Simulation summary

a shorted capacitor of polar (Pca21) Hf0.5Zr0.5O2 (111) between Pt(111) electrodes, 6 cation planes thick, ordered alloy, fcc Pt strained to fit the film, abrupt single-domain model, polarization counted from cubic fluorite, with 1/2 O removed for each outermost cation at its top interface, polarized away from the top interface, at the interface that the polarization points toward
functional: r2SCAN+rVV10
remark: not checked against measurements
areal density of O(film)–Pt(electrode) contacts: 6.6 per nm²
shortest distance from a film oxygen atom to an electrode platinum atom: 2.07 angstrom
mean contact distance between the film's oxygen and the electrode's platinum atoms: 2.13 angstrom
areal density of Hf(film)–Pt(electrode) contacts: 13.3 per nm²
shortest distance from a film hafnium atom to an electrode platinum atom: 2.80 angstrom
mean contact distance between the film's hafnium and the electrode's platinum atoms: 3.25 angstrom